compound & space group & case & functional & result \\
\hline
wurtzite AlN & P63mc & B on Al's site next to interstitial H, charge +1, Cs symmetry & RPBE at r²SCAN's lattice & bond length H-N (at the defect) 1.018 Å; distance H···N (to the nearest acceptor that the defect's H faces) 2.325 Å; mean distance from B to 3 N neighbours (for the defect's B) 1.528 Å \\
h-boron nitride & - & H interstitial, at the measured lattice, charge +1, C3v symmetry & RPBE & bond length H-N (at the defect) 1.046 Å; distance H···N (to the nearest acceptor that the defect's H faces) 2.485 Å \\
wurtzite gallium(III) nitride & - & Mg substituting for Ga complexed with the H interstitial, charge 0, Cs symmetry & PBEsol at r²SCAN's lattice & bond length H-N (at the defect) 1.043 Å; distance H···N (to the nearest acceptor that the defect's H faces) 2.229 Å \\
beta-trisilicon tetranitride & - & B substituting for Si complexed with the H interstitial, charge 0, C1 symmetry & RPBE at r²SCAN's lattice & bond length H-N (at the defect) 1.030 Å; distance H···N (to the nearest acceptor that the defect's H faces) 1.835 Å; mean distance from B to 3 N neighbours (for the defect's B) 1.505 Å \\